Calculated properties

## MoS2, S primary knock-on atom (PKA), polytype 2H, knock-on atom with 3 bonds to Mo, 150-atom box at 0 K, r2SCAN+rVV10 cell parameters, knock-on direction roughly 3° from [10-10] and 65° away from heading toward a bonded neighbor, Mo atom 3.7 Å ahead lying 1.4 Å off the launch axis, initial kinetic energy 15.7 eV, one simulation
PBEsol on r2SCAN geometries results
remark: not checked against measurements
highest potential energy of any trajectory frame, referenced to the ideal crystal: 12.65 eV

## W on Zn's site with added H near the interface of amorphous Al2O3 on amorphous InGaZn4O7, 0.0 Å into the amorphous Al2O3 from interface 1
HSE06 results
remark: one site in one model; the passivant doesn't stay bonded at the defect; its depth differs with its charge; this method missed its lab check
isotropic HFCC (183W) of the atom with the largest spin population, charge state +4: -165.5 MHz

## Ni3Si (Pm-3m), scandium at the nickel position, rich limits from the elemental reference phases or the onset of spontaneous vacancy formation, neglecting secondary compound phases
RPBE on r2SCAN geometries results
remark: not checked against measurements
heat of solution of bulk scandium at the Ni-rich limit: 0.34 eV
heat of solution of bulk scandium at the Si-rich limit: -0.23 eV

## m-HfO2(-111) fluorinated to 18.3 F per nm², reaction Hf(Me2amd)* + F* + H(Me2amd)(g) → Hf(Me2amd)2* + HF(g) (Me2amd = N,N'-dimethylacetamidinate) at a top Hf atom (originally bonded to 6 F; already out on the surface, 6.3 Å from its lattice site), on a reconstructed surface, cell area 1.31 nm²
r2SCAN+rVV10 results
remark: not checked against measurements; includes a rearrangement of the surface; the surface has many rebuilt forms, and lower ones may exist; the surface is metastable, as it has a lower form
reaction energy of the ligand's uptake: -0.72 eV

## the transition state for diffusion of N into the Al-terminated NiAl(100) surface, 1.5 N atoms/nm², between its most stable site up to 2.15 Å deep and that 2.15 to 4.3 Å deep
rev-vdW-DF2 results
remark: run without spin, though it may be magnetic
smaller of the two nitrogen normal-mode frequencies transverse to the reaction path with the host immobilized: 551 1/cm
higher frequency of the two N modes orthogonal to the reaction coordinate in a rigid host: 737 1/cm

## amorphous oxide of Ga and Zn in the atomic ratio 5:1, Ga atom (neighbours O at 1.83, 1.85 and 1.87 Å; H at 1.61 Å; nearest metal Ga at 3.09 Å; 1.61 Å from the defect) at an O vacancy holding one H (charge 0; as H on metal; the missing O was bonded to 3 Ga; nearest metals Ga at 2.0 Å, Ga at 2.0 Å, Ga at 2.1 Å, Ga at 3.2 Å and Ga at 3.4 Å)
HSE06 on r2SCAN geometries results
remark: not checked against measurements; a learned potential made the glass; it may ionize in a larger cell; this method's Ga and In couplings were 30 to 70% too small in two measured radicals; the isotropic part lacks core polarization; this form is never the stable one in HSE06
⁶⁹Ga isotropic HFC constant: 243 MHz
⁶⁹Ga hyperfine tensor principal component with the smallest absolute value: 234 MHz
⁶⁹Ga hyperfine coupling A_yy (intermediate-magnitude principal value): 235 MHz
⁶⁹Ga HFC tensor principal value of greatest magnitude: 262 MHz

## formation of solid Mo5Si3 via 5 MoCl4(g) + 32 SiHCl3(g) → Mo5Si3(s) + 29 SiCl4(g) + 16 H2(g)
CCSD(T) with measured sublimation enthalpies and rev-vdW-DF2's formation energy of the solid results
ΔH(298 K) of reaction: -21.51 eV

## a Si dangling bond (backed by two Si and one O) with added H near the interface of SiO2 on Si(001) under 1.5% biaxial tension, 0.8 Å into the Si from interface 2
HSE06 results
remark: one site in one model; a lower structure may be missing; this method missed its lab check
detachment energy of hydrogen as a free atom, with the charge state staying at 0: 3.36 eV
binding energy relative to an isolated H atom with the Fermi level at the Si valence band maximum (positive = bound): 2.91 eV
binding energy E_b with respect to a free H atom (E_F at Si mid-gap, E_b > 0 if bound): 3.35 eV
energy required to remove H as a free atom with E_F at the bottom of the Si conduction band: 3.36 eV